DFT results

| Formula | Space group | Method | Wire-grid extinction ratio (ER) at λ = 365 nm [dB] | Wire grid polarizer transmission (365 nm) [%] |
|---|---|---|---|---|
| BiCoO6Te | P-31c, #163 | Meep, on r2SCAN with the gap of HSE06 | 1.0 | 95 |
| Ca2O3V | P-3m1, #164 | Meep, on r2SCAN with the gap of HSE06 | 1.3 | 94 |
| La2MgNiO6 | R-3 | Meep, on r2SCAN+U with the gap of HSE06 | 8.8 | 83 |
| Ti6Sn2As | P-62m | Meep, on r2SCAN | 23.1 | 65 |